Simulation summary

Task: estimate the r²SCAN+rVV10 result for the band of the scissor of SiH2 bonded to two Si (one mode per cell) at the reacting site after the step Si2H6(g) → Si2H5* + H* (at an adatom and the nearest rest atom (bare Si and bare Si)) on clean Si(111)-2×2 with adatoms (1.5 nm² cell) (remark: the product may have lower forms).
Answer: wave number (harmonic) 909 cm^-1 and harmonic frequency ω of the deuterated analog (D for H) 659 cm^-1

Q: What does r²SCAN+rVV10 give for the band of the O-H stretch of hydrogen-bonded OH bonded to Si (the higher in wavenumber of 2 such; one mode per cell) at the reacting site after the step O-H* + Mo(NtBu)2(NMe2)2 → O-Mo(NtBu)2(NMe2)* + HNMe2 on (101)-oriented alpha-cristobalite SiO₂ with 4.9 Q3 Si-OH surface sites per nm² (1.6 nm² per periodic cell) (remark: such values missed their lab check in r2SCAN+rVV10; the product may have lower forms)?
A: The wave number (harmonic) is 3608 cm^-1 and the harmonic frequency ω of the deuterated analog (D for H) is 2629 cm^-1.

Q: What does HSE06 at r²SCAN's lattice give for a vacancy on the nitrogen sublattice neighboring magnesium substituting for silicon in β-trisilicon tetranitride (charge -1, Cs symmetry, local vibrational mode: the highest of 2, mostly of atoms other than the defect's Mg)?
A: The wave number within the harmonic approximation is 1203 cm^-1.

Task: estimate the r²SCAN+rVV10 result for the band of the O-H stretch of hydrogen-bonded OH bonded to two Hf (one mode per cell) at the reacting site after the step O-H* + HfBr4 → O-HfBr3* + HBr on hydroxylated monoclinic HfO₂(1̄11) slab carrying 2.3 bridging and 2.3 terminal OH groups per square nanometer (1.3 nm² per periodic cell) (remark: such values missed their lab check in r2SCAN+rVV10; the product may have lower forms).
Answer: wave number (harmonic) 3058 cm^-1 and harmonic frequency ω of the deuterated analog (D for H) 2231 cm^-1

Q: What does PBEsol at r²SCAN's lattice give for C on O's site next to Ca on Al's site in α-Al2O3 (R-3c) (charge +1, C1 symmetry, local vibrational mode: the highest of 2) (remark: its lab check passed, but had no case like this)?
A: The harmonic vibrational frequency (80-site supercell, single k-point) is 961 cm^-1.

Task: estimate the rev-vdW-DF2 result for the band of the in-plane vibration of H bonded to three Ru (2 modes per cell) at the reacting site before the step F* + H* → HF (earlier: HF dissociates at a bond to H) on pristine Ru(0001) (1.0 nm² per periodic cell) (remark: such values missed their lab check in r2SCAN+rVV10).
Answer: harmonic vibrational frequency (intensity-weighted average) 768 cm^-1